DFT results

N vacancy with added H and F near the interface of Si3N4 on the polar faces of GaN, 1.4 Å into the GaN from interface 1, the Ga face, (0001), of GaN against Si3N4 by HISS (remark: one site in one model; a lower state of another sort isn't counted; not checked against measurements) => binding energy (positive if bound) relative to a free H atom and a free F atom (Fermi level at the CBM of GaN) 5.70 eV
O vacancy with added H and F near the interface of SiO2 on the polar faces of 4H-SiC, 0.9 Å into the amorphous SiO2 from interface 1, the Si face, (0001), of 4H-SiC against SiO2 by hybrid DFT (HSE06) (remark: one site in one model; not checked against measurements) => binding energy (positive if bound) relative to free H and F atoms, charge +2 before and after 8.59 eV, binding energy (positive if bound) relative to free H and F atoms, charge +1 before and after 7.23 eV, binding energy (positive if bound) relative to a free H atom and a free F atom (Fermi level at the VBM of 4H-SiC) 8.59 eV
a regular Si-Si bond with added H and F near the interface of SiO2 on Si(001) (model 3), 1.6 Å into the Si from interface 1 by HISS (remark: one site in one model; its depth differs with its charge; not checked against measurements) => binding energy (positive if bound) relative to free H and F atoms, charge 0 before and after 6.89 eV, binding energy (positive if bound) relative to a free H atom and a free F atom (Fermi level at the VBM of Si) 6.89 eV, binding energy (positive if bound) relative to a free H atom and a free F atom (Fermi level at mid-gap of Si) 6.89 eV, binding energy (positive if bound) relative to a free H atom and a free F atom (Fermi level at the CBM of Si) 6.89 eV
a regular Si-Si bond with added H and F near the interface of SiO2 on Si0.75Ge0.25(001) strained to Si, 1.6 Å into the Si0.75Ge0.25 from interface 1 by DFT (r2SCAN) (remark: one site in one model; not checked against measurements) => binding energy (positive if bound) relative to free H and F atoms, charge +1 before and after 7.62 eV